[HSE06] fergusonite holmium tantalate (space group C2/c), N dopant on an O site, frac. coords [0.24, 0.47, 0.21], Wyckoff symbol 8f (remark: 4f levels left out): transition level ε(+3/+2) measured from the VBM = 1.17 eV, transition level ε(+3/+2) measured down from the CBM = 4.54 eV
[r²SCAN] (100)-oriented FeB-type NdPt surface, Pt termination above Nd: direction-averaged surface stress (tensile positive) = 0.6 N/m